Calculated properties

Crystal  Symmetry  System  Method  Remark  Electron-phonon resistivity at 300 K [μΩ-cm]  measured
alpha-Ti  P63/mmc  -  DFT-PBEsol  doubtful  56.2  resistivity 43.1 μΩ cm (298 K)
tetragonal ZrHfIr6  No. 123  -  DFT (r2SCAN)  -  10.5  -
orthorhombic LiSc2In  No. 63  -  DFT-PBEsol  doubtful  53.3  -
tetragonal MgZrCu  No. 129  -  DFT-PBEsol  -  17.7  -
HfZrMoPt  P4mm  -  DFT-PBEsol  -  19.2  -
cubic AlPdNiIn  No. 216  -  DFT (r2SCAN)  doubtful: two programs disagree under PBEsol  10.8  -
monoclinic NbTiMo2Si4  No. 6  -  DFT (r2SCAN)  -  72.2  -
cubic Ru7Al  No. 225  -  DFT-PBEsol  -  16.7  -
orthorhombic HfTi2AlC4  No. 47  -  DFT (r2SCAN)  -  23.7  -
cubic CaCd3  No. 221  -  DFT-PBEsol  doubtful  16.5  -
cubic LuZn2In  No. 225  -  DFT-PBEsol  doubtful: two programs disagree under PBEsol  17.2  -
LaYH4  P4/nmm  2 + 2 superlattice  DFT-PBEsol  -  17.0  -
tetragonal ZrNi2B2  No. 139  -  DFT (r2SCAN)  -  14.6  -
trigonal Cu3Te2  No. 164  -  DFT (r2SCAN)  -  20.1  -
tetragonal VPd2Cu  No. 123  -  DFT-PBEsol  -  21.3  -
tetragonal YScSi  No. 129  -  DFT-PBEsol  -  83.9  -
tetragonal Hf2AgIn  No. 123  -  DFT (r2SCAN)  -  26.0  -
tetragonal HfTiMoZn  No. 99  -  DFT-PBEsol  -  31.0  -
rhombohedral Ti3Mo3PtAl  No. 146  -  DFT-PBEsol  -  132.8  -
Ti2W2C3  Imm2  -  DFT (r2SCAN)  -  42.5  -
orthorhombic Ti2Nb2CN3  No. 44  -  DFT (r2SCAN)  -  32.0  -
tetragonal YZr2Al  No. 123  -  DFT-PBEsol  -  43.8  -
tetragonal YAu5  No. 123  -  DFT-PBEsol  -  12.7  -
orthorhombic V2MoAl  No. 40  -  DFT-PBEsol  doubtful  166.7  -
SbRh3  Pm-3m  on the lattice of VRh3  DFT (r2SCAN)  -  10.3  -
tetragonal Ti2GaSb3  No. 115  -  DFT (r2SCAN)  -  34.7  -
tetragonal WVSi4  No. 129  -  DFT (r2SCAN)  -  18.4  -
hexagonal MoPdGa  No. 187  -  DFT (r2SCAN)  -  54.0  -
tetragonal ZrPS  No. 129  -  DFT (r2SCAN)  -  38.9  -
Zr2PdCu3In2  P-4m2  -  DFT (r2SCAN)  -  19.5  -
cubic LaCaAuAg  No. 216  lattice fixed to that of SrCaAuAg  DFT (r2SCAN)  -  28.0  -
orthorhombic PtIr3  No. 65  -  DFT-PBEsol  -  7.5  -